Computed values

formula; symmetry; functional; result
CaIrSi3; #107; r2SCAN, quasi-harmonic to first order; "r²SCAN orientation-averaged coefficient of linear thermal expansion at 300 K 10.2 ppm/°C; average linear thermal expansion coefficient from 300 to 1000 K calculated with r2SCAN 11.1 ppm/°C; average Grüneisen parameter at 300 K (r2SCAN) 1.62; αV BT (300 K, r²SCAN) 3.51 MPa/K"
BaAs2O6; #162; r2SCAN; "rigidity modulus 59 GPa; modulus of elasticity in tension 151 GPa"
GeSiH3; #147; r2SCAN+rVV10; average volume per atom 13.3 Å^3/atom
SrAl2Ge2; P-3m1; HSE06; theoretical band gap 0.00 eV